Computed values

| Compound | Space group | Case | Theory | Remark | Result |
|---|---|---|---|---|---|
| diamond cubic Si | - | defect pair of substitutional C and substitutional N (CSi–NSi), net spin 1 μB at charge 0 and 0 μB at charge -1 | DD-r2SCAN | from an extrapolated curve; such barriers missed their lab check, and real ones can be far lower | classical barrier for hole capture at charge state -1 (configuration-coordinate diagram) 0.56 eV |
| alpha-Al₂O₃ | - | Mo interstitial (Moᵢ), net spin 1 μB at charge +1 and 0 μB at charge 0 | HISS | such barriers missed their lab check, and real ones can be far lower | classical electron capture barrier at charge +1 from the configuration coordinate diagram 0.48 eV; Marcus barrier height for electron trapping at the defect with charge +1 0.46 eV |
| HfO₂ | Pca2₁ | W incorporated on the Hf sublattice (WHf), net spin 1 μB at charge +1 and 2 μB at charge 0 | DFT-r2SCAN | such barriers missed their lab check, and real ones can be far lower | classical electron capture barrier at charge +1 from the configuration coordinate diagram 0.55 eV; Marcus barrier height for electron trapping at the defect with charge +1 0.50 eV; ΔEb for h⁺ capture (Marcus), initial charge state 0 0.99 eV |
| 4H-SiC | - | defect pair of Sc incorporated on the Si sublattice and the H interstitial (Sc_Si–Hᵢ), on the quasi-cubic site of Si, net spin 1 μB at charge -1 and 0 μB at charge -2, in a metastable form at charge -1 | DFT-r2SCAN | one charge is never the lowest (negative U); such barriers missed their lab check, and real ones can be far lower | classical electron capture barrier at charge -1 from the configuration coordinate diagram 0.52 eV; Marcus barrier height for electron trapping at the defect with charge -1 0.91 eV; ΔEb for h⁺ capture (Marcus), initial charge state -2 0.24 eV |